Simulation summary

We ran DFT (r2SCAN) on the (100) facet of m-Nb12O29 (terminated by a half-occupied layer of O over Nb, O, a half-occupied layer of O, Nb, O, O, a half-occupied layer of O and Nb) and found that its tensile surface stress averaged over directions is 3.5 N/m.
We ran DFT (r2SCAN) on the (10-11) surface of Ta2GaC MAX phase (P63/mmc) (ending in half a plane of C over Ga) and found that its tensile surface stress averaged over directions is 1.7 N/m.
When the (001) surface of Ti2NiP5 (Pnma) (ending in P over P and Ti) is calculated with DFT (r2SCAN), the tensile surface stress averaged over directions is 3.9 N/m.
When the (0001) surface of YHg2 (P6/mmm) (ending in half a plane of Hg over Y) is calculated with DFT (r2SCAN), the tensile surface stress averaged over directions is 0.6 N/m.
We ran DFT (r2SCAN) on the (211) facet of Mg13Al14 (Im-3m) (terminated by MgAl (out of MgAl3) over Al, Mg2Al2, 2 Al (out of MgAl3) and 2 Mg) and found that its tensile surface stress averaged over directions is 1.4 N/m.
We ran DFT (r2SCAN) on the (110) surface of YbB6 (Pm-3m) (ending in half a plane of YbB2 over 2 B) and found that its tensile surface stress averaged over directions is 0.2 N/m.
When the (101) facet of Sb4As2Se3 (C2/m) (terminated by SbAs (out of Sb4As2Se3) over Sb3AsSe3 (out of Sb4As2Se3) and Sb4As2Se3) is calculated with r²SCAN+rVV10, the tensile surface stress averaged over directions is 0.6 N/m.
When the (001) facet of monostrontium ruthenate (SrRuO3) (Pnma) (terminated by 2 O over O) is calculated with DFT (r2SCAN), the tensile surface stress averaged over directions is -0.1 N/m.
We ran DFT (r2SCAN) on the (100) surface of YCrB4 (Pbam) (ending in B (out of YCrB2) over B, YCrB (out of YCrB2) and B) and found that its tensile surface stress averaged over directions is 1.0 N/m.
When the (101) facet of Nb6MoMn (I4/mmm) (terminated by a half-occupied layer of Mn over Nb) is calculated with DFT (r2SCAN), the tensile surface stress averaged over directions is 2.6 N/m.
When the (100) facet of Ca5Si4 (C2/m) (terminated by Ca over CaSi) is calculated with DFT (r2SCAN), the tensile surface stress averaged over directions is 0.7 N/m.
We ran r²SCAN+U on the (10-2) surface of Rb2Ni(SeO4)2·6H2O (P21/c) (ending in half a plane of H over half a plane of H and H) and found that its tensile surface stress averaged over directions is 0.4 N/m.
When the (131) facet of VCrB3 (Cmcm) (terminated by B over CrB2) is calculated with DFT (r2SCAN), the tensile surface stress averaged over directions is 4.1 N/m.
When the (112) facet of Ni3Ge (I4/mmm) (terminated by Ni3Ge over Ni3Ge) is calculated with DFT (r2SCAN), the tensile surface stress averaged over directions is 3.6 N/m.
We ran DFT (r2SCAN) on the (100) facet of MnRhSi (Pnma) (terminated by Mn over Rh) and found that its tensile surface stress averaged over directions is -0.1 N/m.
We ran DFT (r2SCAN) on the (001) facet of Y2Ru2Si2C (C2/m) (terminated by Si over Ru) and found that its tensile surface stress averaged over directions is 1.0 N/m.